α-cristobalite SiO2(101) with 4.9 single silanols per nm², reaction O-Ti(C5Me5)(OMe)2* + O3 → O-Ti(OMe)2(C5Me5O3)* (oxidant's insertion; following O-H* + Ti(C5Me5)(OMe)3 → O-Ti(C5Me5)(OMe)2* + MeOH; the grafted Ti is bonded to one O of the surface), 1.63 nm² cell
functional: transition-state theory on r²SCAN+rVV10
remark: not checked against measurements; one determinant describes ozone poorly
log k (base 10, s⁻¹) referenced to the adsorbed state, T = 300 °C: 9.2
log k (base 10, s⁻¹) referenced to the adsorbed state, T = 400 °C: 9.6

H-passivated Si(111), reaction GeH3SiH3(g) + H* → GeH3* + SiH4(g) (exchange with a surface group; the molecule's Ge atom gives one of its own H atoms to the leaving group, and takes the surface's) at a surface Si atom, 1.15 nm² cell
functional: transition-state theory on HSE06-D3(BJ)//r²SCAN+rVV10
remark: not checked against measurements
decadic logarithm of the unimolecular rate constant (s⁻¹) for reaction of the adsorbed complex at 800 °C: 6.1

TiN(111) with a full monolayer of NH in the next-layer N positions, reaction N-TiBr3* + NH3 → N-TiBr2(NH2)* + HBr (co-reactant's ligand exchange; following N-H* + TiBr4 → N-TiBr3* + HBr; the grafted Ti is bonded to one N and two NH of the surface), 0.93 nm² cell
functional: transition-state theory on RPBE//r²SCAN+rVV10
remark: r2SCAN+rVV10 missed its lab check on barriers; a higher saddle may lie on the way; a lower path may exist
log k (base 10, s⁻¹) referenced to the adsorbed state, T = 300 °C: -0.5
log k (base 10, s⁻¹) referenced to the adsorbed state, T = 400 °C: 1.4

otherwise unpassivated GaSb(110) surface, reaction CH3* + H* → CH4(g) (recombinative desorption) at two bonded surface atoms (Ga-CH3 and Sb-H), 1.58 nm² cell
functional: transition-state theory on ωB97M-V//r²SCAN+rVV10
remark: r2SCAN+rVV10 missed its lab check on barriers
log₁₀ of the first-order rate constant for barrier crossing at 400 °C, in s⁻¹: 0.9
log₁₀ of the first-order rate constant for barrier crossing at 550 °C, in s⁻¹: 3.1
log₁₀ of the first-order rate constant for barrier crossing at 700 °C, in s⁻¹: 4.6

bare 4H polytype SiC(11-20), etch step CF3I(g) → CF2 (near the surface, with no covalent bond to it) + F (on 1 Si) + I (on 1 C and 1 Si) (CF3I breaking its C-I bond), 1.07 nm² cell
functional: transition-state theory on rev-vdW-DF2//r²SCAN+rVV10
remark: not checked against measurements
common logarithm of the elementary-step rate constant in s⁻¹ at 25 °C, referenced to the adsorbed state: 7.7
common logarithm of the elementary-step rate constant in s⁻¹ at 250 °C, referenced to the adsorbed state: 9.6
common logarithm of the elementary-step rate constant in s⁻¹ at 600 °C, referenced to the adsorbed state: 10.7

β-Si3N4(0001) with 6.0 NH2 and 6.0 NH per nm², reaction N-H* + SnMe(NMe2)3 → N-SnMe(NMe2)2* + HNMe2 (first ligand exchange), 1.50 nm² cell
functional: transition-state theory on HSE06-D3(BJ)//r²SCAN+rVV10 with a ωB97M-V cluster correction
remark: r2SCAN+rVV10 missed its lab check on barriers
decadic logarithm of the unimolecular rate constant (s⁻¹) for reaction of the adsorbed complex at 100 °C: 0.7
decadic logarithm of the unimolecular rate constant (s⁻¹) for reaction of the adsorbed complex at 200 °C: 3.0
decadic logarithm of the unimolecular rate constant (s⁻¹) for reaction of the adsorbed complex at 300 °C: 4.6
decadic logarithm of the unimolecular rate constant (s⁻¹) for reaction of the adsorbed complex at 400 °C: 5.6

otherwise clean silicon(001)-2×1 with one phosphorus atom in the nearest like top site not bonded to the site, reaction SiH2Cl* → SiH2* + Cl* (decomposition of an adsorbed fragment; the group's Cl moves to a surface Si atom that is three or more bonds from its site, and its Si atom bonds to a surface Si atom that is two bonds from its site) at the two atoms of one dimer (Si-SiH2Cl and Si-Cl), 2.36 nm² cell
functional: transition-state theory on HSE06-D3(BJ)//r²SCAN+rVV10
remark: r2SCAN+rVV10 missed its lab check on barriers; a state with two lone dangling bonds may have a lower, spin-polarized form; may be too high, as neighbouring dimers tilt alike at a saddle; the reference surface relaxed to a lower form
log₁₀ of the first-order rate constant for barrier crossing at 400 °C, in s⁻¹: 6.7
log₁₀ of the first-order rate constant for barrier crossing at 600 °C, in s⁻¹: 7.9
log₁₀ of the first-order rate constant for barrier crossing at 800 °C, in s⁻¹: 8.6
log₁₀ of the first-order rate constant for barrier crossing at 1000 °C, in s⁻¹: 9.1

Ge(100)-(2×1) saturated with coadsorbed OH and H (one of each per dimer, OH in a same-side arrangement along the row), etch step (*Ge)2(*GeH)Ge(OH) + H2O(g) + H2O(g) → (*Ge)(*GeH)Ge(OH)2 + *GeH + H2O(g) (H2O breaking the Ge-Ge back bond, with a second H2O as the proton's relay), at the Ge that starts bonded to O at 1.80, Ge at 2.44, Ge at 2.45 and Ge at 2.52 Å, whose 2.45 Å bond breaks, 1.28 nm² cell
functional: transition-state theory on r²SCAN+rVV10
remark: this method missed its lab check on barriers
decadic logarithm of the barrier-crossing rate constant in s⁻¹ from the adsorbed state at 25 °C: -18.4
decadic logarithm of the barrier-crossing rate constant in s⁻¹ from the adsorbed state at 250 °C: -5.6
decadic logarithm of the barrier-crossing rate constant in s⁻¹ from the adsorbed state at 600 °C: 1.2

(0001) surface of LaF3, ligand transfer F* + SiHCl3 → Cl* + SiHFCl2, which hands Cl to a top La atom (originally bonded to 9 F), 1.33 nm² cell
functional: transition-state theory on HSE06-D3(BJ)//r²SCAN+rVV10
remark: r2SCAN+rVV10 missed its lab check on barriers; a higher saddle may lie on the way; other bonds change too
common logarithm of the elementary-step rate constant in s⁻¹ at 150 °C, referenced to the adsorbed state: 10.9
common logarithm of the elementary-step rate constant in s⁻¹ at 250 °C, referenced to the adsorbed state: 11.2
common logarithm of the elementary-step rate constant in s⁻¹ at 350 °C, referenced to the adsorbed state: 11.5

clean InP(110), reaction Zn(C2H5)2(g) → ZnC2H5* + C2H5* (dissociative adsorption; ZnC2H5 goes to the P atom and C2H5 to the In atom) at two bonded surface atoms (bare In and bare P), 1.47 nm² cell
functional: transition-state theory on rev-vdW-DF2//r²SCAN+rVV10
remark: r2SCAN+rVV10 missed its lab check on barriers; a lower path may exist
decadic logarithm of the unimolecular rate constant (s⁻¹) for reaction of the adsorbed complex at 400 °C: 10.5
decadic logarithm of the unimolecular rate constant (s⁻¹) for reaction of the adsorbed complex at 550 °C: 10.9
decadic logarithm of the unimolecular rate constant (s⁻¹) for reaction of the adsorbed complex at 700 °C: 11.2

AlN(10-10) fully covered by OH on the top Al sites and H on the top N sites, one per site, reaction O-H* + Si2Cl6 → O-Si(SiCl3)Cl2* + HCl (first ligand exchange; SiCl3 = trichlorosilyl), 0.93 nm² cell
functional: transition-state theory on ωB97M-V//r²SCAN+rVV10
remark: r2SCAN+rVV10 missed its lab check on barriers; a barrierless path may exist; a lower path may exist
log k (base 10, s⁻¹) referenced to the adsorbed state, T = 300 °C: 7.9
log k (base 10, s⁻¹) referenced to the adsorbed state, T = 400 °C: 8.5

hydroxylated α-Al2O3(0001) surface bearing 5.1 terminal and 5.1 bridging OH per nm², reaction O-H* + SiH3(NiPr2) → O-SiH3* + HNiPr2 (first ligand exchange), 1.37 nm² cell
functional: transition-state theory on r²SCAN+rVV10
remark: this method missed its lab check on barriers
log k (base 10, s⁻¹) referenced to the adsorbed state, T = 100 °C: 3.6
log k (base 10, s⁻¹) referenced to the adsorbed state, T = 200 °C: 5.5
log k (base 10, s⁻¹) referenced to the adsorbed state, T = 300 °C: 6.7
log k (base 10, s⁻¹) referenced to the adsorbed state, T = 400 °C: 7.6

Ru(0001) + 4.0 I nm⁻² (terrace), etch step *RuI + *I → RuI2(g) (the Ru is an adatom, and takes I from the terrace), 1.01 nm² cell
functional: transition-state theory on RPBE//r²SCAN+rVV10
remark: not checked against measurements; its electronic state is in doubt; the products lie above the transition state
log10 of the barrier-crossing rate constant in s⁻¹ at 25 °C: 8.6
log10 of the barrier-crossing rate constant in s⁻¹ at 250 °C: 10.3
log10 of the barrier-crossing rate constant in s⁻¹ at 600 °C: 11.1

hydroxylated monoclinic ZrO2(001) with 7.5 bridging OH per nm², etch step *Zr + *OH + HF(g) + H2O(g) → *Zr-F + H2O(g) + H2O(g) (HF turning OH into H2O, with H2O as the proton's relay), 1.07 nm² cell
functional: transition-state theory on rev-vdW-DF2//r²SCAN+rVV10
remark: not checked against measurements; the barrier may be largely the molecule's release from another site; the products lie above the transition state
decadic logarithm of the barrier-crossing rate constant in s⁻¹ from the adsorbed state at 25 °C: 5.7
decadic logarithm of the barrier-crossing rate constant in s⁻¹ from the adsorbed state at 250 °C: 8.9
decadic logarithm of the barrier-crossing rate constant in s⁻¹ from the adsorbed state at 600 °C: 10.6

hydroxylated monoclinic HfO2(-111), with 2.3 terminal OH and 2.3 bridging OH per nm², reaction O-H* + GaCl3 → O-GaCl2* + HCl (first ligand exchange), 1.31 nm² cell
functional: transition-state theory on HSE06-D3(BJ)//r²SCAN+rVV10
remark: r2SCAN+rVV10 missed its lab check on barriers; a higher saddle may lie on the way; the products lie above the transition state
decadic logarithm of the unimolecular rate constant (s⁻¹) for reaction of the adsorbed complex at 100 °C: -5.1
decadic logarithm of the unimolecular rate constant (s⁻¹) for reaction of the adsorbed complex at 200 °C: -1.4
decadic logarithm of the unimolecular rate constant (s⁻¹) for reaction of the adsorbed complex at 300 °C: 1.0
decadic logarithm of the unimolecular rate constant (s⁻¹) for reaction of the adsorbed complex at 400 °C: 2.6

adsorbate-free Pd(111), reaction WCl5 → WCl4* + Cl* (dissociative adsorption), 1.05 nm² cell
functional: transition-state theory on rev-vdW-DF2//r²SCAN+rVV10
remark: r2SCAN+rVV10 missed its lab check on barriers; its electronic state is in doubt
log k (base 10, s⁻¹) referenced to the adsorbed state, T = 100 °C: 11.3
log k (base 10, s⁻¹) referenced to the adsorbed state, T = 200 °C: 11.6
log k (base 10, s⁻¹) referenced to the adsorbed state, T = 300 °C: 11.8
log k (base 10, s⁻¹) referenced to the adsorbed state, T = 400 °C: 12.0

clean AlSb(110), reaction AsH2C(CH3)3(g) → AsHC(CH3)3* + H* (dissociative adsorption; AsHC(CH3)3 goes to the Al atom and H to the Sb atom) at two bonded surface atoms (bare Al and bare Sb), 1.61 nm² cell
functional: transition-state theory on HSE06-D3(BJ)//r²SCAN+rVV10
remark: r2SCAN+rVV10 missed its lab check on barriers
log k (base 10, s⁻¹) referenced to the adsorbed state, T = 400 °C: 3.5
log k (base 10, s⁻¹) referenced to the adsorbed state, T = 550 °C: 5.3
log k (base 10, s⁻¹) referenced to the adsorbed state, T = 700 °C: 6.5

otherwise clean Ge(001)-2×1 in which the first atom's dimer partner is one Ga atom, reaction H* + H* → H2(g) (recombinative desorption) at neighbouring atoms of two dimers in one row (Ge-H and Ge-H), 2.56 nm² cell
functional: transition-state theory on RPBE//r²SCAN+rVV10
remark: r2SCAN+rVV10 missed its lab check on barriers
log₁₀ of the first-order rate constant for barrier crossing at 300 °C, in s⁻¹: 2.1
log₁₀ of the first-order rate constant for barrier crossing at 400 °C, in s⁻¹: 3.8
log₁₀ of the first-order rate constant for barrier crossing at 500 °C, in s⁻¹: 5.0

otherwise clean Ge(111)-2×2 with adatoms, reaction CH3* + H* → CH4(g) (recombinative desorption) at an adatom and the nearest rest atom (Ge-CH3 and Sn-H), 1.66 nm² cell
functional: transition-state theory on HSE06-D3(BJ)//r²SCAN+rVV10
remark: r2SCAN+rVV10 missed its lab check on barriers
log₁₀ of the first-order rate constant for barrier crossing at 300 °C, in s⁻¹: -6.6
log₁₀ of the first-order rate constant for barrier crossing at 400 °C, in s⁻¹: -3.6
log₁₀ of the first-order rate constant for barrier crossing at 500 °C, in s⁻¹: -1.5

clean GaN(10-10), with one Si atom in the nearest like top site that isn't bonded to the site, reaction NH3(g) → NH2* + H* (dissociative adsorption; NH2 goes to the Ga atom and H to the N atom) at two bonded surface atoms (bare Ga and bare N), 1.32 nm² cell
functional: transition-state theory on rev-vdW-DF2//r²SCAN+rVV10
remark: r2SCAN+rVV10 missed its lab check on barriers; the adsorbed state is at another site
log k (base 10, s⁻¹) referenced to the adsorbed state, T = 700 °C: 7.9
log k (base 10, s⁻¹) referenced to the adsorbed state, T = 900 °C: 8.9
log k (base 10, s⁻¹) referenced to the adsorbed state, T = 1100 °C: 9.6

hydroxylated rutile-phase SnO2(110) bearing 4.7 terminal and 4.7 bridging OH groups per nm², reaction O-H* + O-SnI3* → (O)2SnI2* + HI (later ligand exchange; following O-H* + SnI4 → O-SnI3* + HI; the grafted Sn is bonded to one O and one OH of the surface), 1.29 nm² cell
functional: transition-state theory on RPBE//r²SCAN+rVV10
remark: r2SCAN+rVV10 missed its lab check on barriers; a lower path may exist; sensitive to the slab's thickness; the saddle may be that of another motion
log₁₀ of the first-order rate constant for barrier crossing at 100 °C, in s⁻¹: -0.8
log₁₀ of the first-order rate constant for barrier crossing at 200 °C, in s⁻¹: 2.1
log₁₀ of the first-order rate constant for barrier crossing at 300 °C, in s⁻¹: 4.1
log₁₀ of the first-order rate constant for barrier crossing at 400 °C, in s⁻¹: 5.5

O(2×1)/W(110) (θ = 0.50 ML, threefold hollow), reaction MeOH → OMe* + H* (dissociative adsorption), 1.13 nm² cell
functional: transition-state theory on r²SCAN+rVV10
remark: this method missed its lab check on barriers
log k (base 10, s⁻¹) referenced to the adsorbed state, T = 100 °C: 9.3
log k (base 10, s⁻¹) referenced to the adsorbed state, T = 200 °C: 10.1
log k (base 10, s⁻¹) referenced to the adsorbed state, T = 300 °C: 10.6
log k (base 10, s⁻¹) referenced to the adsorbed state, T = 400 °C: 11.0

hydroxylated hexagonal-phase La2O3 (0001) (OH coverage = 10.0 nm⁻²), reaction O-H* + LaCp3 → O-La(C5H5)2* + CpH (first ligand exchange), 1.20 nm² cell
functional: transition-state theory on r²SCAN+rVV10
remark: this method missed its lab check on barriers; a barrierless path may exist; a higher saddle may lie on the way; the products lie above the transition state
log k (base 10, s⁻¹) referenced to the adsorbed state, T = 100 °C: 4.5
log k (base 10, s⁻¹) referenced to the adsorbed state, T = 200 °C: 6.2
log k (base 10, s⁻¹) referenced to the adsorbed state, T = 300 °C: 7.2
log k (base 10, s⁻¹) referenced to the adsorbed state, T = 400 °C: 8.0

a-Ta2O5 (4.7 OH/nm²), reaction O-TaCl4* + H2O → O-TaCl3(OH)* + HCl (co-reactant's ligand exchange; following O-H* + TaCl5 → O-TaCl4* + HCl; the grafted Ta is bonded to one O of the surface; one surface proton has also moved), 1.27 nm² cell
functional: transition-state theory on RPBE//r²SCAN+rVV10
remark: r2SCAN+rVV10 missed its lab check on barriers; one patch of a glass that a learned potential made; the barrier may be largely the molecule's release from another site; the products lie above the transition state; the reference surface relaxed to a lower form
decadic logarithm of the unimolecular rate constant (s⁻¹) for reaction of the adsorbed complex at 400 °C: 8.1